First-principles data

When ordered YSc₀.₅In₀.₅N₂ [Cm] is calculated with GGA-PBE (remark: doubtful: it includes the strain energy of another functional's geometry), the E_f is -1.22 eV/atom.
We ran LDA on Ta3VSe10 [Pm] and found that its E_f is -0.35 eV/atom.
We ran PET-OMat-S (machine-learned potential) on NiCuSnBi [P3m1] and found that its E_f is -0.04 eV/atom.
We ran RPBE+D3 on CaMgCuO₃ [Imm2] (remark: doubtful: it includes the strain energy of another functional's geometry) and found that its E_f is -1.83 eV/atom.